Calculations on Cu3AlGa2Te6 (Cm) (Cm order with 53% unlike pairs) with DFT (r2SCAN) yield an E − E(P31m ordering) of -49.06 meV atom⁻¹.